Computed values

HoMn4Al8 (I4/mmm) was studied in r2SCAN (remark: With all its spins parallel, the crystal lies 25 meV per spin above this order in r2SCAN, which is far less than in the model. So its spins don't follow the model, and none of these values can be relied on), where its Néel temperature TN with the 4f magnetic moments neglected equals 726 K and its lowest magnon velocity equals 54 km s⁻¹.

Within r2SCAN, Dy3ReO7 (C2221) is found to have a Néel temperature TN with the 4f magnetic moments neglected of 55 K, a molecular-field ordering temperature without the contribution of the 4f moments of 123 K, a Weiss constant θ without 4f-electron moments of -96 K, a total magnon bandwidth W_mag of 38 meV, a maximum magnon velocity of 19 km s⁻¹ and a lowest magnon velocity of 5.8 km s⁻¹.